Compound & Case & Functional & Remark & Result \\
\hline
amorphous InGaZnO4 (cooled at 270 K/ps) & Zn atom (bonded to 5 O at 1.95 to 2.13 Å), defect-free, quenched sample 6 & LAK on r²SCAN geometries & such values missed their lab check; a learned potential made the glass & C_Q (e²qQ/h) of ⁶⁷Zn 27.4 MHz \\
amorphous In-Ga-Zn oxide (In:Ga:Zn = 3:1:2) & Zn atom (bonded to 4 O at 1.92 to 2.00 Å), defect-free, quenched sample 5 & r²SCAN with semicore states & such values missed their lab check; a learned potential made the glass & C_Q (e²qQ/h) of ⁶⁷Zn 24.9 MHz \\
In-Ga-Zn oxide (amorphous, 2:1:1 metal atomic ratio) & Zn atom (bonded to 4 O at 1.94 to 2.17 Å), undefected host, quenched structure no. 1 & r²SCAN & such values missed their lab check; a learned potential made the glass & C_Q (e²qQ/h) of ⁶⁷Zn 22.9 MHz; asymmetry ηQ of the quadrupole coupling tensor 0.23 \\
In-Ga-Zn oxide (amorphous, 1:3:6 metal atomic ratio) & Zn atom (bonded to 4 O at 1.91 to 2.15 Å), undefected host, quenched structure no. 2 & r²SCAN with semicore states & such values missed their lab check; a learned potential made the glass & C_Q (e²qQ/h) of ⁶⁷Zn 50.5 MHz \\